Simulation summary

Sb4As2Te3 in P-3m1, (0001) surface; r²SCAN+D4; surface energy σ: 0.18 J/m^2
NbReCo in Imma; DFT (r2SCAN); maximum local magnetic moment: 1.62 μ_B; net magnetization: 0.00 T; Fermi-level spin polarization magnitude: 0.00 %; energy by which FM order is favored over the best competing order: -102 meV per magnetic atom